Computed values

crystal & space group & system & method & result \\
\hline
elemental phosphorus & - & atomically thin sheet, -1.6% equibiaxial in-plane strain & revPBE & E(ε) − E(0) 4.917 meV per atom; mean in-plane stress (σ$_{xx}$ + σ$_{yy}$)/2 (negative in compression) -1.291 N/m \\
CoNiAl$_2$ & #25 & +0.5% strain applied along the [001] axis & PET-MAD-S 1.6 (machine-learned potential) & E(ε) − E(0) 0.155 meV per atom; applied uniaxial stress (σ > 0 for tension) 0.797 GPa \\
Fe$_6$CoPt & #123 & +3% (001) biaxial strain, out-of-plane dimension fixed & PET-OMat-S (machine-learned potential) & E(ε) − E(0) 23.76 meV per atom; direction-averaged in-plane stress σ$_{ip}$ (positive for tension) 9.867 GPa \\
H4SnN2F2 & C2/m & +2.25% shear strain between [001] and [010] & MACE-MPA-0+D3(BJ) (machine-learned potential) & E(ε) − E(0) -0.053 meV per atom; shear stress τ -0.062 GPa \\
InSn & #194 & +1% (11$\bar{2}$0) biaxial strain, out-of-plane dimension fixed & PBE+D3(BJ) & E(ε) − E(0) 1.713 meV per atom; direction-averaged in-plane stress σ$_{ip}$ (positive for tension) 0.893 GPa \\
HfNbO4 & R-3m & +2.4% uniaxial strain along [0001] & CHGNet 0.3.0 (machine-learned potential) & E(ε) − E(0) 2.823 meV per atom; applied uniaxial stress (σ > 0 for tension) 2.903 GPa \\
cubic perovskite potassium tantalum oxide & - & biaxial ε$_∥$ = +0.8%, (001) plane & MACE-MPA-0 (machine-learned potential) & E(ε) − E(0) 2.131 meV per atom; direction-averaged in-plane stress σ$_{ip}$ (positive for tension) 3.204 GPa \\
sulphotsumoite (Bi$_3$Te$_2$S) & - & biaxial ε$_∥$ = -2.4%, (0001) plane & PET-MAD-S 1.6+D3(BJ) (machine-learned potential) & E(ε) − E(0) 6.484 meV per atom; direction-averaged in-plane stress σ$_{ip}$ (positive for tension) -1.383 GPa \\